With r2SCAN+U+rVV10, we obtain for Sr3Fe2O5Cl2 (space group I4/mmm) a density of 4.75 g/cm³ and an energy above competing phases of -22 meV/atom.
With DFT (PBEsol), we obtain for NpReB4 (neptunium rhenium boride) (space group Pbam) a density of 12.91 g/cm³ and a states at Fermi level of 0.99 per eV per atom.
With r2SCAN meta-GGA, we obtain for LiEuP (lithium europium phosphide) (space group P63/mmc) a density of 5.10 g/cm³, an energy above competing phases of -40 meV/atom, a cohesive energy of 3.55 eV/atom and a states at Fermi level of 0.20 per eV per atom.
Calculations on Na2Cd2O3 (sodium cadmium oxide) (space group I41md) with r2SCAN+U yield a density of 4.94 g/cm³ and an energy above competing phases of -6 meV/atom.
With r2SCAN+U, we obtain for rubidium ferrate(VI) (space group P-3m1) a density of 3.61 g/cm³ and an energy above competing phases of 47 meV/atom.
With DFT (PBE), we obtain for sodium thiochromite (space group P63mc) a density of 3.21 g/cm³, an energy above competing phases of 1 meV/atom and a cohesive energy of 3.79 eV/atom. Experimentally, NaCrS2 (caswellsilverite, R-3m) has a density of 3.3 g/cm³ (calculated from cell, X-ray).
Calculations on Cs2CuZn2Se4 (cesium copper zinc selenide) (space group Ibam) with r2SCAN+rVV10 yield a density of 5.19 g/cm³, an energy above competing phases of 57 meV/atom and a cohesive energy of 3.12 eV/atom.
With r2SCAN+rVV10, we obtain for YWO4Br (space group P-1) a density of 5.64 g/cm³, an energy above competing phases of -18 meV/atom and a cohesive energy of 6.42 eV/atom.
With r2SCAN+rVV10, we obtain for TiSnF8 (titanium tin fluoride) (space group P-1) a density of 4.16 g/cm³ and a cohesive energy of 4.67 eV/atom.
Calculations on Ta2CH2 (space group P-3m1) with r2SCAN meta-GGA yield a density of 13.68 g/cm³, a cohesive energy of 6.03 eV/atom and a states at Fermi level of 0.33 per eV per atom.
With r2SCAN meta-GGA, we obtain for Sc2Rh5B2 (scandium rhodium boride) (space group Pbam) a density of 8.29 g/cm³, an energy above competing phases of 51 meV/atom, a cohesive energy of 6.07 eV/atom and a states at Fermi level of 0.31 per eV per atom.
Calculations on manganese(II) antimonate (space group P-31m) with DFT (PBE) yield a density of 5.78 g/cm³, an energy above competing phases of 95 meV/atom and a cohesive energy of 4.45 eV/atom.
With r2SCAN meta-GGA, we obtain for CaH(NH2) (space group Pmmn) a density of 1.50 g/cm³, an energy above competing phases of 55 meV/atom and a cohesive energy of 3.40 eV/atom.
Calculations on Ca7YIr2 intermetallic (space group Fd-3m) with DFT (PBE) yield a density of 3.66 g/cm³, an energy above competing phases of 190 meV/atom, a cohesive energy of 3.35 eV/atom and a states at Fermi level of 0.56 per eV per atom.
Calculations on Cs2Cd3Te4 (cesium cadmium telluride) (space group Ibam) with DFT (PBE) yield a density of 5.05 g/cm³ and a cohesive energy of 2.22 eV/atom. In the lab, Cs2Cd3Te4 (phase not stated) shows a density of 5.54 g/cm³.
Calculations on RbMnFeS3 (rubidium manganese iron sulfide) (space group C2/c) with r2SCAN+rVV10 yield a density of 3.39 g/cm³, an energy above competing phases of 30 meV/atom and a cohesive energy of 4.12 eV/atom.